First-principles data

At the r2SCAN+U level, SnMnO4 (Cmmm) shows a maximum local magnetic moment of 2.65 μ_B, a magnetization of 0.00 T and a FM stabilisation energy against the most favourable competing order of -4 meV per magnetic atom. At the DFT-r2SCAN level, Co4Fe (I4/m) shows a maximum local magnetic moment of 2.91 μ_B, a magnetization of 2.12 T, a magnitude of the spin polarization at the Fermi level of 62 % and a FM stabilisation energy against the most favourable competing order of 212 meV per magnetic atom. Measurements on Fe0.2Co0.8 (alloy) find a saturation moment per atom of 1.95 μB. According to DFT-r2SCAN, RuCoMn6 (C2/m) (remark: the magnetic order is undecided) has a maximum local magnetic moment of 3.54 μ_B, a magnetization of 0.00 T, a magnitude of the spin polarization at the Fermi level of 0.00 % and a FM stabilisation energy against the most favourable competing order of -262 meV per magnetic atom. According to SCAN, IrMn5 (Cmmm) (remark: the magnetic order is undecided) has a maximum local magnetic moment of 3.72 μ_B, a magnetization of 0.41 T, a magnitude of the spin polarization at the Fermi level of 22 % and a FM stabilisation energy against the most favourable competing order of -499 meV per magnetic atom. According to DFT-r2SCAN, Zn2Fe3 (R-3m) has a maximum local magnetic moment of 2.73 μ_B, a magnetization of 0.00 T, a magnitude of the spin polarization at the Fermi level of 0.00 % and a FM stabilisation energy against the most favourable competing order of -15 meV per magnetic atom. According to DFT-r2SCAN, TbFeO3 (Pnma) (remark: 4f moments left out) has a maximum local magnetic moment of 3.80 μ_B, a magnetization of 0.00 T and a FM stabilisation energy against the most favourable competing order of -283 meV per magnetic atom. Measurements on TbFeO3 (Pnma) find an ordered moment of 8.6 μB (for Tb, 1.5 K) and a saturation magnetisation of 0.0137 T (orthoferrite, weak net moment). According to r2SCAN+U, MnZnF5 (C2/c) has a maximum local magnetic moment of 3.28 μ_B, a magnetization of 0.00 T and a FM stabilisation energy against the most favourable competing order of -13 meV per magnetic atom. At the r2SCAN+U level, ReMnPb2O6 (I4mm) shows a maximum local magnetic moment of 4.01 μ_B, a magnetization of 0.00 T and a FM stabilisation energy against the most favourable competing order of -16 meV per magnetic atom.